Calculated properties

amorphous Ga-Zn mixed oxide with a molar Ga-to-Zn ratio of 5:1, Ga atom (bonded to 5 O at 1.82 to 2.04 Å), defect-free, melt-quenched sample 3 by HSE06 on r2SCAN geometries (remark: such values missed their lab check; a learned potential made the glass) → ⁷¹Ga NMR quadrupolar coupling parameter C_Q -16.3 MHz